HISS predicts that Sb substituting for the C atom at a dangling-bond site (three Si back bonds) near the interface between SiO<sub>2</sub> and the polar faces of 4H-SiC (1.0 Å inside 4H-SiC from interface 2, SiO<sub>2</sub>/4H-SiC on the (000-1) C face) (remark: one site in one model; its depth differs with its charge; the same calculation in HSE06 missed its lab check) has a position of the +1/0 charge transition level relative to the valence-band maximum of 4H-SiC of 0.65 eV.